First-principles data

Within optB86b-vdW, a neutral Sr interstitial in Sr4RuGaO8 [Cmmm] (28-atom cell) (remark: not the ground state) is found to have a calculated widest gap near the Fermi level of 0.867 eV and a calculated gap between filled and empty levels of 0.018 eV.
Within PBEsol+DMFT, tetragonal La$_{2}$FeO$_{4}$ [I4/mmm] is found to have a largest lasting moment of a d shell in the paramagnet of 3.583 μB and a largest instantaneous moment of a d shell of 3.652 μB.